compound & symmetry & system & functional & remark & result \\
\hline
Ti₂Ta₃Si₄ & P2₁/c & - & r2SCAN & - & mean distance from the Ti site to its 7 nearest neighbours 2.772 Å \\
LaCr₂Si₂ & I4/mmm & -1.6% uniaxial strain along [110] & PBEsol+DMFT & - & calculated band gap 0.0 eV \\
rock-salt NbC & Fm3̄m & - & HISS & - & density of states within about 0.2 eV of the Fermi level 0.267 states/eV per atom; mean Fermi velocity 11.12 10⁵ m/s \\
Cd₃PtGa₃Ge₂ & P6̄2m & at 9 GPa & PBEsol & - & volume 17 Å³ per atom \\
NaAg₂InCl₆ & R3 & - & HSE06 & - & calculated smallest direct gap 3.273 eV \\
ordered SbGaS₀.₅Se₂.₅ & P3̄m1 & +1% uniaxial strain along [11-20] & vdW-DF-cx & - & density of states within about 0.2 eV of the Fermi level 0.166 states/eV per atom \\
1:2 ordered perovskite Ba₃NiNb₂O₉ & - & -2.25% uniaxial strain along [11-20] & PBEsol+DMFT & - & largest lasting moment of a d shell in the paramagnet 1.863 μB; largest instantaneous moment of a d shell 1.907 μB \\
ScAgV2O7 & C2 & -0.8% uniaxial strain along [100] & HSE06 & - & lattice constant a 7.264 Å; lattice constant b 8.685 Å; lattice constant c 4.959 Å; density 4.005 g/cm³; mean distance to the nearest neighbour 1.788 Å; shortest distance from Ag to its first shell of neighbours 2.356 Å \\
Ag₅SbO₄Se & P4/nmm & - & HSE06 & - & calculated band gap 0.8 eV \\
SnSi4C & Imm2 & -1.2% biaxial strain in the (001) plane & r2SCAN & - & calculated band gap 0.0 eV \\
Pd₃Cu₂In₂ & R3̄m & -0.5% biaxial strain in the (0001) plane & HSEsol & - & calculated band gap 0.0 eV \\
MgZnC & P4₂/mmc & - & r2SCAN0 & - & calculated band gap 1.9 eV \\
TiMoPt₄Ag₂ & P4̄m2 & - & OFR2 & - & calculated band gap 0.0 eV \\
Ni₃Fe₂Co₂ & Imm2 & - & PET-OMat-S (machine-learned potential) & - & volume 11 Å³ per atom \\
ordered NiGe₀.₅Si₀.₅ & Pmc2₁ & - & PBEsol & - & volume 12 Å³ per atom \\
V₃Se₂Te₄ & P3m1 & on the lattice of Mo3Se2Te4 & MS0 & - & net moment 0.3 μB per atom \\
LaPtInO₆ & P312 & - & r2SCAN & - & volume 14 Å³ per atom \\
Nb₈Mo₆FeNi & Fmmm & - & PBEsol & - & volume 16 Å³ per atom \\
Tl₂YBiS₄ & P2/m & - & PET-OMAD-S (machine-learned potential) & - & bulk modulus 47 GPa \\
BaLa₅S₈ & I4̄ & - & HSE06 & - & energy of formation -2.4 eV per atom \\
Sn₁₃C & I4̄m2 & at 2 GPa & r2SCAN & - & lattice constant a 4.429 Å; lattice constant c 44.21 Å; density 5.957 g/cm³; mean distance to the nearest neighbour 2.696 Å; shortest distance from Sn to its first shell of neighbours 2.421 Å; longest distance from Sn to its first shell of neighbours 2.792 Å \\
TiAlCr₂N₄ & Pmm2 & at 4.5 GPa & PBEsol+DMFT & - & calculated band gap 0.0 eV \\
CdSnZn₂Te₄ & I4̄ & +0.75% biaxial strain in the (001) plane & r2SCAN & - & calculated band gap 0.5 eV \\
NaAgCdSeS & P3m1 & -1.5% uniaxial strain along [1-100] & r2SCAN & - & lattice constant a 4.262 Å; lattice constant c 14.31 Å; density 5.169 g/cm³; mean distance to the nearest neighbour 2.672 Å; shortest distance from Ag to its first shell of neighbours 2.530 Å; longest distance from Ag to its first shell of neighbours 3.126 Å \\
ordered Al₂Se₂Te₀.₅S₀.₅ & Pmm2 & - & HSE06 & - & calculated smallest direct gap 3.373 eV \\
MnCo2Pd4Pt & Fmm2 & - & PBEsol & - & net moment 1.2 μB per atom \\
Mg₃Al₂P₄ & C2/c & at 3 GPa & HSE06 & - & lattice constant a 11.93 Å; lattice constant b 8.535 Å; lattice constant c 6.667 Å; density 2.455 g/cm³; mean distance to the nearest neighbour 2.411 Å; shortest distance from Al to its first shell of neighbours 2.325 Å \\
BaPbCl₄ & P4/mmm & - & PBEsol & - & elastic Debye temperature 177.9 K \\
Cs₂S₅ & C2/m & - & r2SCAN & - & mean distance from the S site to its first shell of neighbours 2.617 Å \\
K2RuCl6 & P-3m1 & - & HSE12s & - & largest spin moment on one atom 1.697 μB \\
UPd₄Al & F4̄3m & - & PBEsol & doubtful: a missing or small moment may come from starting with too little spin, or none & density of states within about 0.2 eV of the Fermi level 2.642 states/eV per atom \\
K2AuCuSe2 & C2/m & - & HSE06 & - & volume 32 Å³ per atom \\